compound, symmetry, method, formation energy [eV per atom]
KF3, No. 140, r2SCAN+rVV10, -1.59
ZnHgBaSb2, No. 62, r²SCAN, -0.60
Rb7Fe2F11, C2/m, r2SCAN+U, -2.83
Sr2CuO6H6, No. 14, r²SCAN, -1.65
AuPtBaCs, No. 216, r2SCANh, -0.43
Pd2ClF3, No. 2, r²SCAN, -1.16
LiBaAs3P4, P-1, r²SCAN, -0.49
Mo2TaN2, No. 194, r²SCAN, -0.72